DFT (r2SCAN) run on amorphous InGaZnO4, O atom (bonded to 1 Ga and 3 Zn; 3.32 Å from the defect) at an O vacancy (charge +2; the missing O was bonded to 1 In, 2 Ga and 1 Zn; nearest metals In at 2.3 Å, Zn at 2.3 Å, Ga at 2.4 Å, Ga at 2.7 Å and Ga at 2.9 Å) (remark: such values missed their lab check; a learned potential made the glass; includes a lasting rearrangement of the glass) finished: ¹⁷O C_Q = -3.83 MHz, quadrupole asymmetry parameter η = 0.72